First-principles data

Task: estimate the LDA result for Rb2V2BrCl5 in Amm2 (remark: not the ground state; doubtful).
Answer: magnetization M 0.5 Bohr magnetons per atom

Task: estimate the WC result for Mg3GeN in #221.
Answer: volume 16 Å³ per atom

Task: estimate the HISS result for TaV2Mo5 in #139 (remark: without LO-TO splitting).
Answer: highest Γ-point phonon frequency 347 cm⁻¹

Q: What does PBEsol give for ordered Ga0.5Al0.25In0.25As0.75Sb0.25 in #8?
A: The minimum optical phonon frequency ω_min at the Γ point (imaginary modes negative) is 58.21 cm⁻¹.

Q: What does SevenNet-l3i5+D3(BJ) (machine-learned potential) give for BiSF in #186?
A: The formation energy per atom is -1.3 eV per atom.

Task: estimate the PBEsol result for Al3BP3Sb in P3m1 (at 4 GPa).
Answer: minimum optical phonon frequency ω_min at the Γ point (imaginary modes negative) 36.56 cm⁻¹

Task: estimate the r2SCAN+D4 result for NaZnAsO4 in #82.
Answer: low-frequency dielectric constant 7

Task: estimate the vdW-DF-cx result for LiVOsPb in #216.
Answer: Voigt-Reuss-Hill Poisson ratio ν_VRH 0.402, aggregate compressional wave velocity V_P 4.184 km s⁻¹, transverse acoustic velocity v_T in polycrystalline form 1.693 km s⁻¹ and Debye temperature (elastic) 228.6 K

Task: estimate the PBEsol result for Al2AsBi in #160.
Answer: formation energy per atom -0.1 eV per atom

Task: estimate the r2SCAN+D3(BJ)-ATM+SOC result for YAg2Zn2 in #139 (+1.2% (110) biaxial strain).
Answer: mean density of states in a window of roughly ±0.2 eV centred on E_F 0.498 states/eV per atom

Task: estimate the r2SCAN result for TiNbCo6 in #123 (remark: doubtful).
Answer: crystallographic density D_x 8.536 g/cc, mean nearest-neighbor separation 2.533 Å, unit-cell parameter a 3.582 Å, lattice parameter c 7.496 Å and mean Co-site bond distance (CN = 12) 2.572 Å

Task: estimate the LDA result for ZnGeO3 in #38 (under uniaxial strain of +2.4% in the [010] direction, other dimensions fixed).
Answer: average ε_∞ 3.411 and long-wavelength refractive index n_∞ averaged over polarisation directions 1.847

Q: What does AM05 give for ordered Mg0.5Cd0.5Cu2O3 in #25?
A: The volume is 11 Å³ per atom.

Task: estimate the vdW-DF3-opt1 result for Ti3GaN in #221.
Answer: volume 14 Å³ per atom

Q: What does optB88-vdW give for WC-type RuB (+3.6% (11-20) biaxial strain)?
A: The mean density of states in a window of roughly ±0.2 eV centred on E_F is 0.313 states/eV per atom, the mean Fermi speed is 5.938 10⁵ m/s, the total energy per atom referenced to zero strain is 50.79 meV atom⁻¹ and the average of the two in-plane principal stresses (tension taken as positive) is 21.09 GPa.

Task: estimate the mBEEF result for GeAs in #107.
Answer: mean density of states in a window of roughly ±0.4 eV centred on E_F 0.264 states/eV per atom

Task: estimate the Stillinger-Weber (force field) result for ordered Cd0.8Hg0.2S0.2Se0.8 in #160 ((0001) biaxial strain, ε_∥ = +1.6%, ε_⊥ = 0) (remark: without LO-TO splitting).
Answer: highest Γ-point phonon frequency 348 cm⁻¹

In experiments on GaN (hexagonal, P63mc), the density is 6.1 g/cm³ (293 K).
Q: What does r2SCAN give for rock-salt GaN?
A: The unit-cell parameter a is 4.225 Å, the crystallographic density D_x is 7.376 g/cc, the mean nearest-neighbor separation is 2.112 Å, the shortest center-to-vertex distance in the N coordination polyhedron is 2.112 Å and the longest center-to-vertex distance in the N coordination polyhedron is 2.112 Å.

When CdSiP2 (chalcopyrite, I-42d) at ambient pressure is measured, the band gap is 2.2 eV (0 K).
Q: What does GW (G0W0 from HSE06) give for CdSiP2 in I-42d (at 1 GPa)?
A: The calculated E_g is 2.0 eV.

Q: What does SG4 give for TaMoW2 in #10?
A: The formation energy per atom is -0.1 eV per atom.

Task: estimate the PET-OMAD-S (machine-learned potential) result for ZrMoN in #31.
Answer: isotropic shear modulus μ (Hill approximation) 119.9 GPa, VRH Young's modulus 303.2 GPa, Voigt-Reuss-Hill Poisson ratio ν_VRH 0.265, aggregate compressional wave velocity V_P 6.729 km s⁻¹, transverse acoustic velocity v_T in polycrystalline form 3.805 km s⁻¹ and Debye temperature (elastic) 529.8 K

Task: estimate the HSE06 result for AuPbAs in #156 (remark: doubtful).
Answer: mean Fermi speed 10.71 10⁵ m/s

Q: What does r2SCAN give for B2CSe in #122 (at 5 gigapascals)?
A: The volume is 10 Å³ per atom.

Q: What does PET-OMat-S (machine-learned potential) give for MgZnSeTe in Cc?
A: The volume is 28 Å³ per atom.

Task: estimate the r2SCAN result for ordered Ta2Ga0.5In0.5C in #187.
Answer: electrical resistivity at 300 K 23 μΩ cm

Task: estimate the HSE06 result for PtPdS4 in P21/c.
Answer: calculated minimum direct energy gap 1.988 eV

Q: What does r2SCAN+D4 give for K3Na2AgTe3 in #38?
A: The directionally averaged hole effective mass (harmonic mean) is 0.560 m_0.

Task: estimate the mBEEF result for W in #223 (-0.75% (001) biaxial strain).
Answer: mean density of states in a window of roughly ±0.2 eV centred on E_F 0.295 states/eV per atom, total energy per atom referenced to zero strain 4.366 meV atom⁻¹ and average of the two in-plane principal stresses (tension taken as positive) -5.727 GPa

Q: What does HSE06 give for Na2HgSiS4 in #121?
A: The unit-cell parameter a is 5.537 Å, the lattice parameter c is 12.74 Å, the crystallographic density D_x is 3.426 g/cc, the mean nearest-neighbor separation is 2.337 Å, the shortest center-to-vertex distance in the Na coordination polyhedron is 2.722 Å and the longest center-to-vertex distance in the Na coordination polyhedron is 2.722 Å.

Task: estimate the r2SCAN+D3(BJ)-ATM result for Mg2CdZnTe4 in Pmm2 (+3.38% shear strain between [010] and [100]).
Answer: minimum optical phonon frequency ω_min at the Γ point (imaginary modes negative) 35.80 cm⁻¹, average ε_∞ 6.178 and long-wavelength refractive index n_∞ averaged over polarisation directions 2.486

Q: What does MACE-MPA-0 (machine-learned potential) give for Cs2Sn2PSb in P3m1?
A: The minimum optical phonon frequency ω_min at the Γ point (imaginary modes negative) is 22.38 cm⁻¹.

Task: estimate the PBEsol result for tetragonal YNbO4 in I41/a.
Answer: low-frequency dielectric constant 21